Calculated properties

| formula | symmetry | system | method | remark | result |
|---|---|---|---|---|---|
| Al2Ga4Sb2PN3 | Pm, no. 6 | ε = +2.4% along [001], all other strain components zero | PBEsol | - | density of states within about 0.4 eV of the Fermi energy 0.225 states/eV per atom; uniaxial stress (tension positive) 3.410 GPa |
| orthorhombic tungsten telluride | - | -1% [010] uniaxial strain | PBE+D3(BJ) | - | density of states within about 0.4 eV of the Fermi energy 0.278 states/eV per atom; total energy per atom referenced to zero strain 1.168 meV atom⁻¹; uniaxial stress (tension positive) -1.570 GPa |
| Ta5HfC6 | C2/m, no. 12 | [010], [001] shear strain component = +2.25% | PBEsol | - | density of states within about 0.4 eV of the Fermi energy 0.301 states/eV per atom |
| TaMo3S8 | P-6m2, no. 187 | - | PBE+D3(BJ) | doubtful | density of states within about 0.4 eV of the Fermi energy 0.174 states/eV per atom |
| TiWAl2Co2 | Imm2 | - | r2SCAN+rVV10 | - | density of states within about 0.4 eV of the Fermi energy 1.068 states/eV per atom |
| cubic palladium diselenide | - | - | vdW-DF-cx | - | density of states within about 0.4 eV of the Fermi energy 0.567 states/eV per atom |
| Co4B3 | C2/c, no. 15 | at p = 7.5 GPa | r²SCAN | - | density of states within about 0.4 eV of the Fermi energy 0.765 states/eV per atom; spin polarization ratio near the Fermi energy -52.48 %; largest local spin magnetic moment μ_spin 0.986 μB |
| Al2Nb3Hf3C4 | P3m1, no. 156 | - | r²SCAN | - | density of states within about 0.4 eV of the Fermi energy 0.305 states/eV per atom |
| BFN | Amm2, no. 38 | without spin polarization | PBEsol | doubtful | density of states within about 0.4 eV of the Fermi energy 0.588 states/eV per atom |
| Ti2ZrBa3Se9 | P4mm, no. 99 | ε_biax = -1.2% in the (100) plane | PBEsol | - | density of states within about 0.4 eV of the Fermi energy 0.276 states/eV per atom; total energy per atom referenced to zero strain 1.834 meV atom⁻¹; average in-plane normal stress (+ tensile, − compressive) -1.127 GPa |
| TiNiSi4 | P2/c | - | r²SCAN | - | density of states within about 0.4 eV of the Fermi energy 0.317 states/eV per atom |
| rhombohedral elemental antimony | - | - | vdW-DF-C09 | doubtful | density of states within about 0.4 eV of the Fermi energy 0.173 states/eV per atom |
| pyrite-type osmium diselenide | - | under biaxial strain of -3.6% in the (001) plane, other dimensions fixed | r²SCAN | - | density of states within about 0.4 eV of the Fermi energy 0.057 states/eV per atom |
| Ga2InMn9 | P-62m, no. 189 | under biaxial strain of +2% in the (0001) plane, other dimensions fixed | PBEsol | doubtful | density of states within about 0.4 eV of the Fermi energy 1.207 states/eV per atom; spin polarization ratio near the Fermi energy -11.94 %; largest local spin magnetic moment μ_spin 1.245 μB; total energy per atom referenced to zero strain 12.34 meV atom⁻¹; average in-plane normal stress (+ tensile, − compressive) 8.048 GPa |
| ZnLiC12 | P6/mmm, no. 191 | cell parameters taken from LiMgC12 | LDA | - | density of states within about 0.4 eV of the Fermi energy 0.176 states/eV per atom |
| ordered Ba0.5Sr0.5Au5 | P6/mmm, no. 191 | +1.6% [0001] uniaxial strain | r²SCAN | - | density of states within about 0.4 eV of the Fermi energy 0.333 states/eV per atom |